{"compound": "bromine-passivated (2×1) reconstruction of the silicon (001) surface, outside the reaction site", "system": "reaction SiH3CH3(g) → SiH2CH3* + H* (dissociative adsorption) at the two atoms of one dimer (bare Si and bare Si), slab model with a 2.36 nm² lateral cell", "method": "rev-vdW-DF2//r2SCAN+rVV10", "remark": "not checked against measurements", "adsorption energy before reaction (negative if bound) [eV]": -0.71, "E(product) − E(separated reactants) [eV]": -2.22}
{"compound": "α-cristobalite SiO2(101) surface with 4.9 single silanol groups/nm²", "system": "reaction O-SiH2(NEt2)* + NH2 → O-SiH(NEt2)* + NH3 (hydrogen abstraction by a radical; following O-H* + SiH2(NEt2)2 → O-SiH2(NEt2)* + HNEt2; the grafted Si is bonded to one O of the surface), simulation box cross-sectional area: 1.63 nm2", "method": "RPBE//r2SCAN+rVV10", "remark": "not checked against measurements; no other adsorption site was searched", "reactant adsorption energy (negative if bound) [eV]": -0.11}